Simulation summary

KAg2Cl3 (space group Immm) by DFT-LDA -> hole mass (harmonic mean over directions) 0.933 m_e
Ca2AuP (space group Fm-3m) by DFT (PBEsol) (remark: doubtful: the gap is so narrow that the bands may be inverted) -> hole mass (harmonic mean over directions) 0.075 m_e
tetragonal Be2AgGaSe4 (space group #121) by r2SCAN meta-GGA -> hole mass (harmonic mean over directions) 0.377 m_e
monoclinic YHOSe (space group #11) by DFT (PBEsol) (remark: doubtful) -> hole mass (harmonic mean over directions) 0.794 m_e
rhombohedral NaLuTe2 (space group #166) by r2SCAN meta-GGA -> hole mass (harmonic mean over directions) 0.327 m_e
LuSnSbTe4 (space group R3m) by optB88-vdW -> hole mass (harmonic mean over directions) 0.540 m_e
BaSc2Te4 (space group Cccm) by r2SCAN+SOC -> hole mass (harmonic mean over directions) 1.284 m_e
monoclinic BaCaSiS4 (space group #11) by mTASK -> hole mass (harmonic mean over directions) 1.209 m_e
hexagonal NaBaAs (space group #194) by r2SCAN meta-GGA (remark: doubtful: the gap is so narrow that the bands may be inverted) -> hole mass (harmonic mean over directions) 0.153 m_e
monoclinic ScInTe3 (space group #11) by optB88-vdW -> hole mass (harmonic mean over directions) 0.301 m_e, shear modulus (Hill average) 12.37 GPa, Young's modulus (Hill average) 32.09 GPa, Poisson's ratio (Hill average) 0.296, longitudinal speed of sound in a polycrystal 2.864 km/s
orthorhombic In3AlSb2As2 (space group #25) by MN15-L -> hole mass (harmonic mean over directions) 0.087 m_e
Li6AsBi (space group P-6m2) by DFT (PBEsol) (remark: doubtful: the gap is so narrow that the bands may be inverted) -> hole mass (harmonic mean over directions) 0.281 m_e
monoclinic Sr2HfZr2O8 (space group #12) by DFT (PBEsol) -> hole mass (harmonic mean over directions) 2.335 m_e, shear modulus (Hill average) 48.88 GPa, Young's modulus (Hill average) 128.5 GPa, highest zone-centre vibration of the computed cell 647.1 cm⁻¹, energy of mixing from Sr2Hf3O8 and Sr2Zr3O8 in the C2/m structure -1.988 meV/atom, Poisson's ratio (Hill average) 0.314
Bi6WO12 (space group R-3) by r2SCAN+D3(BJ) -> hole mass (harmonic mean over directions) 1.054 m_e
tetragonal AgMg2AlO4 (space group #121) by r2SCAN meta-GGA -> hole mass (harmonic mean over directions) 1.957 m_e
monoclinic InAl3P2SbAs (space group #8) by TASK -> hole mass (harmonic mean over directions) 0.314 m_e
rhombohedral SrCaNCl (space group #160) by BLYP+D3(BJ) (remark: doubtful) -> hole mass (harmonic mean over directions) 2.494 m_e
rhombohedral LiFeZrSnO6 (space group #146) by mBJ (remark: not the ground state; doubtful) -> hole mass (harmonic mean over directions) 2.799 m_e
monoclinic Zn2HfTiN4 (space group #10) by rSCAN (remark: doubtful) -> hole mass (harmonic mean over directions) 0.583 m_e
Be4CdZn3Te8 (space group P3m1) by r2SCAN meta-GGA -> hole mass (harmonic mean over directions) 0.451 m_e
monoclinic RbK3Tl2I6 (space group #5) by DFT (PBEsol) -> hole mass (harmonic mean over directions) 0.851 m_e, shear modulus (Hill average) 6.08 GPa, Young's modulus (Hill average) 15.88 GPa, highest zone-centre vibration of the computed cell 118.6 cm⁻¹, energy of mixing from K2TlI3 and Rb2TlI3 in the Immm structure 0.683 meV/atom, Poisson's ratio (Hill average) 0.307
rhombohedral AgNaSn2F6 (space group #146) by SCAN+rVV10 -> hole mass (harmonic mean over directions) 2.239 m_e
monoclinic AgSbO2 (space group #15) by PBEsol+D3(BJ) -> hole mass (harmonic mean over directions) 1.273 m_e
rhombohedral Sc3InAlN5 (space group #160) by DFT (PBEsol) -> hole mass (harmonic mean over directions) 0.638 m_e, shear modulus (Hill average) 131.0 GPa, Young's modulus (Hill average) 326.1 GPa, elastic constant C11 413.4 GPa, elastic constant C12 128.5 GPa
monoclinic Mo3Te2SSe3 (space group #8) by rVV10 -> hole mass (harmonic mean over directions) 1.136 m_e, shear modulus (Hill average) 26.38 GPa, Young's modulus (Hill average) 66.57 GPa, highest zone-centre vibration of the computed cell 367.2 cm⁻¹, energy of mixing from MoSSe and MoTeSe in the Cm structure -1.61 meV/atom, Poisson's ratio (Hill average) 0.262
rhombohedral NaLaHf2O6 (space group #146) by MS1 (remark: doubtful) -> hole mass (harmonic mean over directions) 4.434 m_e
SrMgTi2N4 (space group P4mm) by DFT (PBEsol) -> hole mass (harmonic mean over directions) 0.360 m_e
trigonal Cd2ZnSe2Te (space group #156) by DFT (PBEsol) -> hole mass (harmonic mean over directions) 0.153 m_e, shear modulus (Hill average) 18.11 GPa, Young's modulus (Hill average) 48.67 GPa, elastic constant C11 81.06 GPa, elastic constant C12 39.36 GPa
HfZrN2O (space group I4mm) by HLE17 (remark: doubtful) -> hole mass (harmonic mean over directions) 0.666 m_e
cubic BaSrAuSb (space group #216) by DFT (PBEsol) -> hole mass (harmonic mean over directions) 0.238 m_e, shear modulus (Hill average) 20.47 GPa, Young's modulus (Hill average) 52.40 GPa, elastic constant C11 75.01 GPa, elastic constant C12 21.96 GPa
monoclinic ScSbO4 (space group #13) by DFT (PBEsol) (remark: doubtful: two programs disagree under PBEsol) -> hole mass (harmonic mean over directions) 1.933 m_e
orthorhombic CaAl2Te2Se2 (space group #30) by DFT-LDA -> hole mass (harmonic mean over directions) 0.613 m_e